DFT results

Zr2MgO5 in Cmcm, orthorhombic / DFT (r2SCAN) / calculated band gap 4.90 eV
Hf7Ta(P2O7)8 in P1 / hybrid DFT (HSE06) / calculated band gap 1.93 eV
PtTe2Cl6 in P-1, triclinic / HSE06 with spin-orbit coupling / calculated band gap 2.40 eV
BiPbSe2F in P4/nmm, tetragonal / hybrid DFT (HSE06) / calculated band gap 1.21 eV
Al7Sc8CuF48 in P-1, triclinic / hybrid DFT (HSE06) / calculated band gap 4.17 eV
TiZr3O8 in I-42m, tetragonal / hybrid DFT (HSE06) / calculated band gap 5.20 eV
YLa7Rb24Sb16O48 in P-3m1, trigonal / DFT (r2SCAN) / calculated band gap 3.37 eV
Ba24Sn7O36(CO4) in I-4m2 / hybrid DFT (HSE06) / calculated band gap 3.15 eV